Simulation summary

Q: What does r2SCAN0 give for La5Si3O13 [P63/m]?
A: The volume is 14.1 Å3/atom.

Task: estimate the a model fitted to full electron-phonon transport (PBEsol, on bands fitted to HSE06's) result for α-AlLiO2.
Answer: optimal orientation-averaged n-type S²σ from a model fitted to full e-ph matrix elements 6.5 μW/(cm K²)

Task: estimate the HSE result for In2ZnAg2S5 [Cm].
Answer: volume 23.7 Å3/atom

Q: What does r²SCAN give for RuMoNb2 [Fm-3m]?
A: The bulk modulus B_0 is 241 GPa.

Q: What does r²SCAN give for Ta4N5 [I4/m]?
A: The fraction of the positive contribution to thermal expansion canceled by modes with negative Grüneisen parameters at 300 K (r2SCAN) is 0.00 % and the direction-averaged CLTE at 300 K (full QHA with r2SCAN) is 5.7 ppm/K.

Task: estimate the constrained RPA (on r2SCAN's bands without spin) result for BaRuTeO6 [P312] (bands: r2scan).
Answer: Hubbard parameter U of the frontier d bands in the constrained random-phase approximation 3.1 eV, cRPA Hund's coupling J for the frontier d bands 0.28 eV, correlation strength U/W of the frontier d bands from constrained RPA 2.52 and energy needed to transfer an electron from one ion to another, normalized by its orbitals' broadening from hopping 3.35

Task: estimate the r²SCAN result for TiTe5 [Cmcm].
Answer: spin polarization P of the electric current (P < 0 for minority spin) 0.00 %, minimum plasma energy ħω_p over all directions 0.34 eV, maximum directional plasma frequency ω_p,max 2.88 eV, resistivity–mean free path product 58.4 10⁻¹⁶ Ω m², resistivity times electron mean free path along the axis where the product is smallest 35.9 10⁻¹⁶ Ω m² and Fermi velocity (RMS average) 5.64 10⁵ m/s

Q: What does r²SCAN give for ZrCaGeO5 [P-1]?
A: The theoretical density is 4.43 g/cm³, the energy above the convex hull of competing phases is 13 meV atom⁻¹ and the cohesion energy is 6.18 eV/atom.

Q: What does r2SCANh give for chalcopyrite AlCuS2?
A: The magnetic moment per atom is 0.00 μ_B/atom.

Q: What does r²SCAN give for Al2Ir3Pr [P6/mmm] (remark: 4f levels left out)?
A: The calculated band gap is 0.00 eV.

Q: What does r²SCAN give for hexagonal antiperovskite BiBa3N?
A: The formation energy from the elements is -1.04 eV/atom.

Q: What does r²SCAN give for Pd8Mg (110) [I4/mmm]?
A: The γ_surf is 1.68 J m⁻².

Task: estimate the r2SCANh result for Al2GeO5 [Cmcm].
Answer: static dielectric constant κ 11.5

Task: estimate the HSE result for HfMgN2 [I4_1/amd] (temperature: 300).
Answer: c-axis κ_l at T = 300 K obtained by solving the BTE at the HSE06 level 13.86 W/(m K)

Task: estimate the r²SCAN result for Sc3IrO6 [R-3].
Answer: formation energy from the elements -3.03 eV/atom

Task: estimate the r2SCAN+D4 result for Bi8Te3 [R-3m].
Answer: bulk modulus B_0 32 GPa